{"formula": "Sc6TeO12", "sg": "R-3", "case": "Ga substituting for Sc, 1 in 12", "xc": "MACE-MPA-0 (machine-learned potential)", "substitution energy [eV]": 4.71}
{"formula": "La2Al2SiGeO10", "sg": "C2", "xc": "PBEsol", "mean electron effective mass [electron masses]": 0.45}
{"formula": "Lu4C3", "sg": "I-43d", "xc": "r²SCAN+SOC", "mean electron effective mass [electron masses]": 0.20}
{"formula": "MnFe2PdNi2", "case": "film, in (110) orientation,, about 7 Å thick (on the ordered crystal's own axes)", "xc": "HSEsol", "net magnetic moment [μB per atom]": 2.05}